Calculated properties

- single oxygen atom on the (110) face of aluminum: DFT-PBEsol (remark: not checked against measurements) adatom adsorption energy E_ads (gas-phase atom as zero, negative if bound) -7.523 eV